First-principles data

Cl6CoSn [R-3] was studied in HSE06, where its magnetic moment equals 0.38 μ_B/atom. Within HSE06, In2PbZrO6 [R3] is found to have an E_onset (α = 10 μm⁻¹) of 4.159 eV, a 589 nm reflectivity of 14.03 %, a refractive index at 589 nm of 2.198, an extinction coefficient k at 589 nm of 0.000, a refractive index at 193 nm of 2.470 and an extinction coefficient k at 193 nm of 1.161. Within SevenNet-l3i5 (machine-learned potential), C3Hf2Ru2 [C2/m] is found to have a mean atomic volume of 12.6 Å3/atom. PtSnY [F-43m] was studied in r²SCAN+SOC, where its D(E) averaged from about 0.2 eV below to about 0.2 eV above EF equals 0.950 states/eV per atom. Within HSE06@PBE, ordered Al0.5Ga0.5N [P3m1] (ε_[0001] = +2.4%, uniaxial) is found to have a computed E_gap of 3.96 eV. Within vdW-DF2, CuFePdPt [I-4m2] is found to have a D(E) averaged from about 0.2 eV below to about 0.2 eV above EF of 0.556 states/eV per atom, a Fermi velocity averaged over the Fermi surface of 4.087 10⁵ m/s, a spin polarisation near the Fermi level of -51.83 % and a largest on-site spin moment of 3.140 Bohr magnetons. In experiments on C (graphite, P63/mmc), the density is 2.25 g/cm³ (fibre). Within HSE06, C [C2/m] is found to have a unit-cell edge length a of 7.011 angstrom, a b lattice parameter of 2.503 angstrom, a unit-cell edge length c of 4.267 angstrom, a mass per unit volume of 3.315 g/cm³, a mean nearest-neighbor separation of 1.516 angstrom and an interaxial angle β in the conventional cell of 105.4 °. AsCaCu4Sb [Cmmm] was studied in PBEsol, where its 589 nm reflectivity equals 54.26 %, its refractive index at 589 nm equals 3.100, its extinction coefficient k at 589 nm equals 3.209, its refractive index at 193 nm equals 1.449 and its extinction coefficient k at 193 nm equals 2.032.